Within RPBE, gold solute at the Σ3[1$\bar{1}$0](112) symmetrical tilt grain boundary in body-centered cubic molybdenum (0.73 nm² per solute atom) (remark: the same calculation in r2SCAN missed its lab check) is found to have a segregation energy at the preferred site with respect to the substitutional position in bulk Mo (negative = exothermic) of -0.50 eV.